DFT results

1. Bi2Zn2Ca (space group P-3m1, trigonal), (10-11) surface plane, film thickness 10.4 Å: LDA CBM depth below vacuum 4.0 eV
2. PtSrAs (space group P-6m2, hexagonal), (11-20) surface plane, film thickness 8.5 Å: PBEsol E_surf 1.0 J/m2
3. Hg4MgCa3As4 (space group P1, triclinic): PBEsol atomic volume 24 Å^3/atom
4. MgCa5 (space group P-6m2, hexagonal), Ag on the Mg site, on 1 of 4 sublattice sites: PBEsol mean distance between the dopant and its 12 nearest neighbours 3.591 angstrom, relative change in volume per atom 0.880 %
5. ZnCdS2 (space group Cm, monoclinic), Ga on the Cd site (site 1 of 2), on 1 of 8 sublattice sites: HSE06 calculated max. energy gap near E_F 2.346 eV, calculated HOMO-LUMO gap 0.000 eV
6. cubic Mg2Ge, (111) surface plane, film thickness 14.7 Å: HSE06@PBE ionization energy 3.5 eV
7. DyCuOSe (space group P4/nmm), (100) surface, 3.8 Å film: PBEsol (remark: not the ground state) average nearest-neighbor distance ⟨d_NN⟩ 2.239 angstrom, slab thickness between the outermost nuclei 2.966 angstrom, minimum interatomic distance 2.137 angstrom
8. Hf5Si3 (space group P63/mcm, hexagonal), Fe on the Si site, 8.33% Fe doping: HSE06 density of states N(E) averaged over approximately E_F ± 0.4 eV 0.370 states/eV per atom, spin polarization P close to the Fermi level -2.00 %, total spin magnetic moment of the cell 2.844 μB, largest atomic spin magnetic moment 2.977 μB
9. Au4RbCs3O4 (space group Imm2, orthorhombic): LDA (remark: doubtful: it includes the strain energy of another functional's geometry) ΔE_f -1.0 eV per atom
10. TiMnAgS4 (space group Imma, orthorhombic), Cu on the Ag site, on 1 of 4 sublattice sites: PBEsol lattice constant a 6.994 angstrom, length of lattice vector b 7.142 angstrom, unit-cell parameter c 9.982 angstrom, mean distance between the dopant and its 4 nearest neighbours 2.245 angstrom, relative change in volume per atom -2.461 %
11. W8NbTa3 (space group P3m1, trigonal), neutral W vacancy (site 1 of 8), 36-atom simulation cell: PBEsol density of states N(E) averaged over approximately E_F ± 0.4 eV 0.577 states/eV per atom
12. Nb4Ba5LiO15 (space group R-3m, rhombohedral), neutral Nb vacancy (6-fold site), pure-element reservoirs, 25-atom supercell: r2SCAN defect formation enthalpy ΔH_f 15.4 eV
13. CrMoW3N5 (space group P3m1, trigonal), Ta on the W site (site 2 of 3), on 1 of 12 sublattice sites: rVV10 (remark: doubtful: it includes the strain energy of another functional's geometry) substitution energy E_sub -2.2 eV
14. Pd3CoSe6 (space group R-3, rhombohedral): r2SCAN density of states N(E) averaged over approximately E_F ± 0.4 eV 0.480 states/eV per atom, arithmetic mean of the Voigt and Reuss shear moduli 25.23 GPa, Hill-averaged Young's modulus 67.25 GPa, C11 133.4 GPa, C12 61.02 GPa, C13 46.74 GPa
15. RuZr4 (space group I4/m, tetragonal): PET-OMAD-S (machine-learned potential) C44 45.13 GPa, Poisson's ratio (Voigt–Reuss–Hill average) 0.328, speed of sound (longitudinal, polycrystalline) 4.492 km/s, v_t (polycrystal) 2.274 km/s, Debye temperature from elastic constants 279.9 K
16. h-WO3 (space group P6/mmm, hexagonal), Hf on the W site, 16.7% Hf doping: SOGGA (remark: doubtful: the moment doesn't fit the electron count, so bands are partly filled on this k-mesh) total spin magnetic moment of the cell 0.835 μB, largest atomic spin magnetic moment 0.081 μB